Task: estimate the r2SCAN-D4//ωB97X-D3(BJ) result for the gas-phase dissociative electron attachment e⁻ + HfCpBr3 → HfBr3 + Cp⁻ (remark: not checked against measurements).
Answer: thermochemical threshold energy at 0 K 2.64 eV

Q: What does r2SCAN-D4//ωB97X-D3(BJ) give for the gas-phase dissociative electron attachment e⁻ + InMe3(NH3) → InMe2(NH3) + CH3⁻ (remark: not checked against measurements)?
A: The thermochemical threshold energy at 0 K is 2.67 eV.

Task: estimate the r2SCAN-D4//ωB97X-D3(BJ) result for the gas-phase dissociative electron attachment e⁻ + ZnMe(SMe) → ZnMe + SMe⁻ (remark: not checked against measurements).
Answer: thermochemical threshold energy at 0 K 1.60 eV

Task: estimate the PBE0-D3(BJ)//ωB97X-D3(BJ) result for the gas-phase ion-pair formation e⁻ + Ti(NCO)(OMe)3 → Ti(OMe)3⁺ + NCO⁻ + e⁻ (remark: not checked against measurements).
Answer: thermochemical threshold energy at 0 K 7.55 eV

Q: What does CCSD(T)//ωB97X-D3(BJ) give for the gas-phase dissociative electron attachment e⁻ + SiMe2F → SiMeF + CH3⁻ (remark: not checked against measurements)?
A: The thermochemical threshold energy at 0 K is 2.25 eV.

Q: What does B2GP-PLYP-D3(BJ)//ωB97X-D3(BJ) give for the gas-phase EI fragmentation pathway AsOF$_{3}$ + e⁻ → AsF$_{3}$ + O⁺ + 2e⁻ (remark: not checked against measurements)?
A: The thermochemical threshold energy at 0 K is 16.39 eV.

Task: estimate the PBE0-D3(BJ)//ωB97X-D3(BJ) result for the gas-phase dissociative ionization e⁻ + InCl(OEt) → In(OEt) + Cl⁺ + 2 e⁻ (remark: not checked against measurements).
Answer: thermochemical threshold energy at 0 K 15.09 eV

Q: What does PBE0-D3(BJ)//ωB97X-D3(BJ) give for the gas-phase dissociative ionization e⁻ + GaHBr2 → GaHBr⁺ + Br + 2 e⁻ (remark: not checked against measurements)?
A: The thermochemical threshold energy at 0 K is 11.12 eV.

Task: estimate the CCSD(T)//ωB97X-D3(BJ) result for the gas-phase dissociative ionization e⁻ + NI3 → NI2⁺ + I + 2 e⁻ (remark: not checked against measurements; a ground state's spin is unsure).
Answer: thermochemical threshold energy at 0 K 9.92 eV

Task: estimate the CCSD(T)//ωB97X-D3(BJ) result for the gas-phase ion-pair formation e⁻ + MeCH=NH → HCNH⁺ + CH3⁻ + e⁻ (parent molecule: ethanimine) (remark: not checked against measurements).
Answer: thermochemical threshold energy at 0 K 10.75 eV

Q: What does B2GP-PLYP-D3(BJ)//ωB97X-D3(BJ) give for dissociative electron capture by gaseous TiOI to give TiO + I⁻ (remark: not checked against measurements)?
A: The thermochemical threshold energy at 0 K is 0.42 eV.

Q: What does ωB97M-V//ωB97X-D3(BJ) give for the gas-phase electron-impact dissociative ionization e + Fe(CO)$_{3}$(NH$_{3}$) → Fe(CO)$_{2}$(NH$_{3}$)⁺ + CO + 2e (remark: not checked against measurements; far from the other functionals)?
A: The thermochemical threshold energy at 0 K is 7.00 eV.